Simulation summary

hexagonal Zr (zirconium) (space group P6_3/mmc), vacancy-assisted Os migration, substituting for Zr, as a complex with a vacant Zr site by RPBE on r2SCAN geometries (remark: the same calculation in r2SCAN missed its lab check on differences between solutes) => E_a for diffusion, equilibrium c_v 2.78 eV, extrinsic diffusion activation energy (fixed vacancy concentration) 0.73 eV